{"formula": "EuNi₅In", "sg": "#166", "xc": "r2SCAN", "magnetic moment [μB/atom]": 0.75}
{"formula": "Cu₂CoTi₃S₈", "sg": "#166", "xc": "r2SCAN", "magnetic moment [μB/atom]": 0.07}
{"formula": "FeRuAl₂", "sg": "#10", "xc": "r2SCAN", "magnetic moment [μB/atom]": 0.00}
{"formula": "NaIn2TiI6", "sg": "P1", "xc": "r2SCAN+U+rVV10", "magnetic moment [μB/atom]": 0.10}
{"formula": "Nb₅VMo₄", "sg": "#123", "xc": "r2SCAN", "magnetic moment [μB/atom]": 0.00}
{"formula": "FrTiPo₂", "sg": "#15", "xc": "r2SCAN+rVV10", "magnetic moment [μB/atom]": 0.00}
{"formula": "BaMn2AsP", "sg": "I4mm", "xc": "r2SCAN", "magnetic moment [μB/atom]": 0.00}
{"formula": "UPuN2", "sg": "R-3m", "xc": "r2SCAN", "magnetic moment [μB/atom]": 0.91}
{"formula": "Mn₇Fe(PO₄)₁₂", "sg": "#1", "xc": "r2SCAN+U", "magnetic moment [μB/atom]": 0.13}
{"formula": "Na₃Ni₂SnO₆", "sg": "#2", "xc": "r2SCAN+U", "magnetic moment [μB/atom]": 0.25}
{"formula": "Co₃Mn₃Nb₂O₁₆", "sg": "#1", "xc": "r2SCAN+U", "magnetic moment [μB/atom]": 0.42}
{"formula": "Co₃Ga₃Ge", "sg": "#166", "xc": "r2SCAN", "magnetic moment [μB/atom]": 0.24}
{"formula": "RaPuCl₆", "sg": "#148", "xc": "r2SCAN+rVV10", "magnetic moment [μB/atom]": 0.50}
{"formula": "Ba₃CuRu₂O₉", "sg": "#12", "xc": "r2SCAN", "magnetic moment [μB/atom]": 0.00}
{"formula": "Na₃UI₂Cl₆", "sg": "#12", "xc": "r2SCAN+U", "magnetic moment [μB/atom]": 0.08}
{"formula": "Mn₃Nb₆O₁₁", "sg": "#164", "xc": "r2SCAN+U", "magnetic moment [μB/atom]": 0.00}
{"formula": "Fr₂MnBr₆", "sg": "#225", "xc": "r2SCAN+U+rVV10", "magnetic moment [μB/atom]": 0.00}
{"formula": "SrHgNpBr₆", "sg": "#149", "xc": "r2SCAN+rVV10", "magnetic moment [μB/atom]": 0.33}
{"formula": "NaAg₂RhCl₈", "sg": "#2", "xc": "r2SCAN+rVV10", "magnetic moment [μB/atom]": 0.00}
{"formula": "Cu₂Mg₇O₉", "sg": "#2", "xc": "r2SCAN", "magnetic moment [μB/atom]": 0.00}
{"formula": "FeCo2Ir", "sg": "P4/mmm", "xc": "r2SCAN", "magnetic moment [μB/atom]": 1.98}
{"formula": "CeYH₂Cl₄", "sg": "#187", "xc": "r2SCAN+rVV10", "magnetic moment [μB/atom]": 0.00}
{"formula": "MgMnP", "sg": "Pnma", "xc": "r2SCAN", "magnetic moment [μB/atom]": 0.00}
{"formula": "EuPdIn₂", "sg": "#63", "xc": "r2SCAN", "magnetic moment [μB/atom]": 1.78}
{"formula": "Ce4Ni6Al23", "sg": "C2/m", "xc": "r2SCAN", "magnetic moment [μB/atom]": 0.00}
{"formula": "Bi₆TcO₁₂", "sg": "#2", "xc": "r2SCAN", "magnetic moment [μB/atom]": 0.00}
{"formula": "Sc8Se", "sg": "P-62m", "xc": "r2SCAN", "magnetic moment [μB/atom]": 0.00}
{"formula": "EuGe2I6", "sg": "C2/m", "xc": "r2SCAN+rVV10", "magnetic moment [μB/atom]": 0.78}
{"formula": "RbCeZnSe₃", "sg": "#63", "xc": "r2SCAN+rVV10", "magnetic moment [μB/atom]": 0.17}
{"formula": "Gd3PuB24", "sg": "P4/mmm", "xc": "r2SCAN", "magnetic moment [μB/atom]": 0.00}
{"formula": "Sr₈Rh₃TaO₁₆", "sg": "#82", "xc": "r2SCAN", "magnetic moment [μB/atom]": 0.06}
{"formula": "VSb(PO₄)₂", "sg": "#11", "xc": "r2SCAN+U", "magnetic moment [μB/atom]": 0.00}